DFT results

formula	symmetry	case	theory	electron affinity χ [eV]
BaKSb	No. 194	(11-20) facet, 8.9 Å film	DFT-r2SCAN	2.35
AuBi2Cs3Rb2	No. 166	(10-10) facet, 5.5 Å film	r²SCAN+D4	1.66
BaMgAsF	P4/nmm	(100) surface, 13.1 Å film	r²SCAN+SOC	2.08
MgO3Zn2	No. 164	(10-10) facet, 10.4 Å film	r²SCAN+D3(BJ)-ATM	5.05
YTaIr2Sb2	Pmn21	(010) surface, 9.0 Å film	DFT-r2SCAN	3.31
BrF2NaSn	No. 11	(010) facet, 8.1 Å film	DFT (LDA)	2.63
Al3As5B2	No. 119	(100) facet, 7.4 Å film	TASK	4.10
SnSi3	Imm2	(010) surface, 6.6 Å film, hydrogen-capped	r²SCAN+rVV10	3.71